Simulation summary

## wolframite-type scandium tantalate (P2/c), uniaxially strained by +2.4% along [010], zero transverse strain
TM results
remark: doubtful
hole mass (harmonic mean over directions): 3.313 m_e

## tetragonal Pd2CuIn (P4/mmm)
hybrid DFT (HSE06) results
elastic Debye temperature: 306.7 K

## monoclinic InNbS3 (P21/m), +1% biaxial strain in (100), no Poisson relaxation
r2SCAN+D3(BJ) results
mean distance to the nearest neighbour: 2.627 Å
shortest distance from Nb to its first shell of neighbours: 2.536 Å
longest distance from Nb to its first shell of neighbours: 2.631 Å

## tetragonal CuInSb (I4mm)
HSE06+D3(BJ) results
density of states within about 0.2 eV of the Fermi level: 0.320 states/eV per atom
mean Fermi velocity: 12.07 10⁵ m/s